Within r2SCAN+rVV10, amorphous 18Al₂O₃–33.3MgO–33.3SiO₂–15.3P₂O₅ (mol%) (remark: a learned potential made the glass) is found to have a dens. of 2.695 g/cm³, a tensile modulus of 86.4 GPa, an avg. CN of cations of 4.32, an average bond length d_avg of 1.762 Å and a formation energy of -2.91 eV/atom.
a-Ge₁₁Se₈₉ was studied in r2SCAN with HSE06's shift (remark: a learned potential made the glass), where its refractive index at 1550 nm equals 2.549.